First-principles data

- bare Cu(111), reaction C4H10O3P* → C4H10O2P* + O* at a full inhibitor layer of butylphosphonic acid (bound by BuPO3H2 → PC4H10O3* + ½ H2; 5.4 per nm²), 1.48 nm² cell: optB88-vdW//r2SCAN+rVV10 (remark: r2SCAN+rVV10 missed its lab check on layers' densities and losses; other bonds change too; the products may lie far above their lowest places) reaction energy (to the adsorbed products) 2.11 eV
- amorphous hydrogenated silicon carbide (a-SiC:H) containing 42 at.% hydrogen (Si₄₀C₄₄H₆₀ model), reaction Si-CH3 + H2O → Si-OH + CH4 of one molecule with one Si-CH3 bond, at one 1.88 Å bond picked for a low transition state, with the attacked Si bonded to 2 C and 2 Si, and the leaving C to 3 H and 1 Si at angles of 108°, 109° and 114° to the bond: r2SCAN+rVV10 (remark: this method missed its lab check on reaction energies; the glass is a bond-switching model) reaction energy (from the free gas and the empty glass, with the by-product removed to the gas, negative if favourable) -1.28 eV
- fluorinated m-HfO₂(1̄11) with 18.3 F/nm², ligand transfer F* + BCl3 → Cl* + BFCl2, which hands Cl to a top Hf atom (originally bonded to 5 F and 3 O; already with 2 Cl in place of as many F; already 2.8 Å from its original site), surface unit cell of 1.31 nm²: ωB97M-V//r2SCAN+rVV10 (remark: not checked against measurements; other bonds change too; the starting surface has a lower form; the surface is metastable, as it has a lower form) reaction energy (from the separated reactants to the separated products) -0.48 eV, reaction energy (from the separated reactants to the adsorbed products, before desorption) -1.57 eV, desorption energy of the gaseous product 1.08 eV
- elementary step H₂O* → OH* + H* on O-covered Mo(110) with 10.7 preadsorbed O atoms per nm², 1.12 nm² surface supercell: optB88-vdW//rev-vdW-DF2 (remark: not checked against measurements; the layer rearranges into a lower form than its reference; the layer has a lower arrangement that the search missed) reaction energy (each species adsorbed separately) -0.94 eV
- CH₂CH* → CH₂* + CH* on Ru(101̄5): optB88-vdW//rev-vdW-DF2 (remark: not checked against measurements) reaction energy (each species adsorbed separately) -0.36 eV
- the reaction CH3CCH2N(CH3)CH3* → N(CH3)2* + CH3CCH2* on Ni/Si-terminated NiSi(111): r2SCAN+rVV10//rev-vdW-DF2 (remark: not checked against measurements) reaction energy (each species adsorbed separately) -1.06 eV
- α-cristobalite SiO2(101) with 4.9 single silanols per nm², etch step (*O)3Hf(OH) + HCl(g) → (*O)3HfCl + H2O(g) (HCl replacing OH; Hf in place of the reacting Si atom), 1.63 nm² cell: r2SCAN+rVV10 (remark: not checked against measurements) reaction energy (from the separated reactants to the separated products) -0.36 eV, reaction energy (from the separated reactants to the adsorbed products, before desorption) -1.01 eV, desorption energy of the gaseous product 0.65 eV
- reaction Rh(cod)* + O* → Rh(cyclo[CH2CH2CHCHCH2CHCHCH])* + OH* on Rh(111), cod: 1,5-cyclooctadiene: r2SCAN+rVV10//rev-vdW-DF2 (remark: this method puts whole depositions too far uphill; the slab's lower magnetic state isn't used) reaction energy (each species adsorbed separately) 0.38 eV
- a-Si₃N₄ surface bearing 4.3 NH₂ groups and 4.3 NH groups per nm², reaction [C6H5S]* + Mo(CO)6 → [C6H5S]Mo(CO)5* + CO at a full inhibitor layer of benzenethiol (bound by PhSH + NH2* → C6H5S* + NH3; 3.4 per nm²), 1.16 nm² surface unit cell: r2SCAN+rVV10 (remark: not checked against measurements; its edge-sharing tetrahedra may be unusually reactive; one patch of a glass that a learned potential made; the separated products may be too high; the slab has a lower form) reaction energy (from the separated reactants to the separated products) 1.65 eV
- elementary step CH₂NH* + * → CH₂N* + H* on Al₃Ta(110) with Al termination: RPBE//rev-vdW-DF2 (remark: not checked against measurements) reaction energy (each species adsorbed separately) 0.28 eV
- hydroxylated ZrO₂(1̄11) in the monoclinic phase, with 4.5 bridging OH/nm², reaction [C4H10O3P]H* + MoO2Cl2 → [C4H10O3P]MoO2Cl* + HCl at a full inhibitor layer of butylphosphonic acid (bound by BuPO3H2 + OH* → PC4H10O3* + H2O; 4.5 per nm²), 1.33 nm² surface unit cell: HSE06-D3(BJ)//r2SCAN+rVV10 (remark: not checked against measurements; a chelated product may be lower; the reference layer relaxed to a lower form; the separated products may be too high) reaction energy (from the separated reactants to the separated products) 0.13 eV
- the reaction Mo(PF3)4* → Mo(PF3)3* + PF3* on Si-terminated tetragonal MoSi2(112): optB88-vdW//rev-vdW-DF2 (remark: this method puts whole depositions too far uphill; the surface itself rearranges) reaction energy (each species adsorbed separately) -0.41 eV
- Si(100)-(2×1), with one H on each dimer atom, etch step (*O)(*Si)(*SiH)SiH + H(g) → (*Si)(*SiH)SiH2 + *O• (H• breaking the Si-O back bond, from the Si side; O inserted in one of its back bonds), 1.18 nm² cell: r2SCAN+rVV10 (remark: not checked against measurements; other bonds change too) reaction energy (from the separated reactants to the product) -0.42 eV
- CHC(C)NH₂* → CC(C)NH₂* + H* on Co(0001): r2SCAN+rVV10//rev-vdW-DF2 (remark: not checked against measurements) reaction energy (each species adsorbed separately) 0.14 eV
- clean (110) facet of W, reaction HfCl4 → HfCl4* (between the inhibitors) at a full inhibitor layer of diethyl disulfide (bound by Et2S2 → 2 C2H5S*; 2.7 per nm²), less one molecule per cell,, 1.48 nm² surface unit cell: rev-vdW-DF2//r2SCAN+rVV10 (remark: not checked against measurements; the inhibitors move aside, over an unknown barrier) reaction energy (from the separated reactants to the adsorbed products) -2.11 eV
- CH₂CO* → CH₂C* + O* on Ir(111): rev-vdW-DF2 (remark: not checked against measurements) reaction energy (each species adsorbed separately) -0.23 eV